| Crystal | Symmetry | Functional | Heat of formation [eV/atom] |
|---|---|---|---|
| In3Au4Sb | Cm | PET-OMat-S (machine-learned potential) | -0.19 |